With PW91, we obtain for a neutral Ge vacancy (site 2 of 3) in SnGe3Si8 (P3m1) (36-atom cell) (remark: doubtful) a net spin moment of the cell of 0.249 μB and a largest spin moment on one atom of 0.020 μB. Calculations on Hf3Ni2Si3 (Cmcm) with r²SCAN yield a formation energy of -0.90 eV per atom. With PBE+D3, we obtain for a V_Ga^0 center (site 4 of 6) in monoclinic Ga6PAs2Sb3 (Pm) (24-site supercell, all Δμ = 0 relative to the elemental phases) (remark: doubtful: it includes the strain energy of another functional's geometry) a formation energy of 2.68 eV. With SCAN, we obtain for a Hg_S^0 center in tetragonal ordered HgS0.5Se0.5 (P-4m2) (32-atom host supercell) a calculated gap between filled and empty levels of 0.000 eV. Calculations on monoclinic SnSi5Ge6 (Pm) with PBEsol yield a shear modulus (Hill average) of 51.04 GPa and a Young's modulus (Hill average) of 124.7 GPa. Calculations on an atomically thin sheet of 1T-SnSSe (3 monolayers) with PBE+D3 (remark: doubtful) yield an ionization potential of 6.34 eV. Calculations on the orthorhombic FeCoPtNi (110) surface (Pmm2) (slab thickness = 8.4 Å) with PBEsol yield a net magnetic moment of 1.40 μB per atom. Calculations on trigonal ordered MgI1.75Br0.25 (P3m1) with PBE+D3(BJ) yield a density of 4.506 g/cm³, a mean distance to the nearest neighbour of 2.843 Å, a lattice constant a of 8.169 Å, a lattice constant c of 6.794 Å, a mean distance from Br to its 3 nearest neighbours of 2.724 Å and a mean distance from I to its 3 nearest neighbours of 2.904 Å.